DFT results

crystal, space group, theory, result
B3As2N, Cmc21, GGA-PBEsol, longitudinal speed of sound in a polycrystal 8.959 km/s; transverse speed of sound in a polycrystal 5.732 km/s; elastic Debye temperature 854.2 K
LaPt2Al, R-3m, HSE, bulk modulus 108 GPa